First-principles data

Calculations on trigonal SnSi$_5$ [P3m1, No. 156] (ε$_{biax}$ = +1.5% in the (0001) plane) with DFT-r2SCAN yield a lattice parameter a of 4.036 Å, a cell parameter along the c axis of 9.722 Å, a density ρ of 3.138 g/cc, a mean nearest-neighbour distance of 2.395 Å, a shortest Si nearest-neighbour distance of 2.343 Å and a longest Si–neighbour distance in the first coordination sphere of 2.600 Å.